Simulation summary

harmonic transition-state theory on optB88-vdW//rev-vdW-DF2 predicts that the reaction TiCpCl3* → TiCpCl2* + Cl* on Al-terminated γ-TiAl(110) precovered with 7.3 CH3 per nm² (1.37 nm² cell) (remark: the same calculation in rev-vdW-DF2 missed its lab check on clean surfaces' barriers; the surface itself rearranges; the layer rearranges into a lower form than its reference; counts from the reactant's rearranged layer; may be too fast, as any rise to the separated fragments isn't counted) has a log10 of the forward rate constant in s⁻¹ (200 °C) of -0.6, a log10 of the forward rate constant in s⁻¹ (300 °C) of 1.5 and a log10 of the forward rate constant in s⁻¹ (400 °C) of 3.1. ωB97M-V/SMD//B3LYP-D4 predicts that the aqueous cleavage of the Hf-O bond of Hf(OH)3-OY(OH)2(H2O) (a cluster model of doped or mixed HfO2) by acid hydrolysis with H3O⁺ (hydrolysis reaction, 3 additional explicit waters, etchant concentration 1 mol/L) (remark: this method missed its lab check; the metal has fewer neighbors than in many solids, so may react far more easily than its film; the metal may hold too few waters; ωB97M-V's barriers on metals are below measured ones; forms with a further bridge, which can be much lower, were left out) has a Gibbs energy barrier at 25 °C (largest rise from the reactants or any minimum reached first) of 53.1 kJ/mol and a log10 of the Eyring rate per bond in s⁻¹ (25 °C, 1 mol/L of etchant) of 3.5. rev-vdW-DF2//r2SCAN+rVV10 predicts that the reaction 1/2 F2(g) → F(surface) on HfN(100) surface carrying 2.5 adsorbed fluorine atoms per nm², with no adsorbates beforehand (periodic surface cell, 0.81 nm² in area) (remark: not checked against measurements) has a mean reaction energy (from zero up to this coverage) of -5.14 eV and a mean reaction energy (from 1.2 per nm² up to this coverage) of -5.12 eV. HSE06 on r2SCAN geometries gives an O atom (bonded to 3 In at 2.08 to 2.23 Å) in amorphous In-Ga oxide (In:Ga = 2:1) (defect-free, quenched sample 5) (remark: such values missed their lab check; a learned potential made the glass) a quadrupole coupling C_Q of ¹⁷O of 2.07 MHz. r2SCAN+rVV10 with HSE06 band edges gives a Cr interstitial defect (Cr_i) in ZnTe in F-43m, No. 216 (growth conditions chosen to minimise the dopant's formation energy, Cr chemical potential 0 eV referenced to the element) (remark: a lower state may be missing; the guest may have taken a host atom's site; not checked against measurements) a formation energy with Fermi level at valence band top (charge -1) of 4.48 eV. HSE06 on r2SCAN geometries gives an O atom (bonded to 3 Ga; 3.63 Å from the defect) at an O vacancy holding one H (charge -1; as H on metal; the missing O was bonded to 1 In, 1 Ga and 2 Zn; nearest metals Zn at 1.6 Å, Zn at 1.8 Å, Ga at 2.2 Å, In at 2.3 Å and Zn at 2.6 Å) in amorphous In-Ga-Zn oxide (In:Ga:Zn = 1:3:6) (remark: such values missed their lab check; a learned potential made the glass; it may ionize in a larger cell; metals trap two of the electrons, and in HSE06 such forms are almost never as stable as charge +1) a quadrupole coupling C_Q of ¹⁷O of 4.88 MHz. HSE06 on r2SCAN geometries predicts that an In atom (bonded to 4 O at 2.01 to 2.10 Å) in amorphous indium gallium zinc oxide with an atomic ratio of In:Ga:Zn = 2:3:1 (pristine structure from quench run 4) (remark: such values missed their lab check, which had only other elements; a learned potential made the glass) has a quadrupole coupling C_Q of ¹¹⁵In of -337 MHz. HSE06 on r2SCAN geometries predicts that an O atom (bonded to 1 Ga and 2 Zn; 2.72 Å from the defect) at interstitial H (charge +1; as a hydroxyl; nearest metals Ga at 2.3 Å, Zn at 2.4 Å, Ga at 2.4 Å, Ga at 2.6 Å and Zn at 2.7 Å) in non-crystalline Ga-Zn oxide of metal composition Ga:Zn = 1:2 (remark: such values missed their lab check; a learned potential made the glass) has a quadrupole coupling C_Q of ¹⁷O of 3.44 MHz. r2SCAN+rVV10 gives a shorted capacitor of wurtzite Zn0.67Mg0.33O (0001) between Zr-ended ZrN(111) electrodes (8 cation planes thick, ordered alloy with zigzag chains of the rarer cation, rock-salt ZrN strained to fit the film, single domain) (remark: not checked against measurements) a mean out-of-plane polar cation-anion offset in the bulk of 0.61 Å. r2SCAN+rVV10//rev-vdW-DF2 predicts that RhCp(CO)2 adsorbed on Rh(211) precovered with 7.9 O per nm² (1.78 nm² cell) (remark: the same calculation in rev-vdW-DF2 missed its lab check on clean surfaces; the layer rearranges into a higher form than its reference, and a lower one may exist; an adsorbate's ring lies on the surface, and has nearly left its metal; the slab's lower magnetic state isn't used) has an adsorption energy (negative if bound) of -2.85 eV. harmonic transition-state theory on RPBE//rev-vdW-DF2 predicts that cyclo[CH(SiI)CHCHCHCH](ads) → cyclo[CH(Si)CHCHCHCH](ads) + I(ads) over Si-terminated Mo5Si3 (110) (remark: a bond is so stretched that an adsorbate may be little more than its pieces; the barrier may be far too high, as the path may not begin at the reactant's lowest pose) has a log10 of the forward rate constant in s⁻¹ (200 °C) of 10.2, a log10 of the forward rate constant in s⁻¹ (300 °C) of 10.7 and a log10 of the forward rate constant in s⁻¹ (400 °C) of 11.0. r2SCAN meta-GGA predicts that a Zn atom (bonded to 4 O; 3.93 Å from the defect) at an O vacancy holding two H (charge 0; as two H on metals; the missing O was bonded to 1 Ga and 3 Zn; nearest metals Zn at 1.9 Å, Zn at 2.0 Å, Zn at 2.5 Å, Ga at 3.2 Å and Zn at 3.3 Å) in amorphous indium gallium zinc oxide with an atomic ratio of In:Ga:Zn = 2:1:3 (remark: not checked against measurements; a learned potential made the glass; with the core hole its sign may differ) has an initial-state Zn 1s binding-energy shift (relative to its element's mean in the defect-free film) of 0.12 eV and an initial-state Zn 1s binding-energy shift (relative to the same atom without the defect) of -0.07 eV.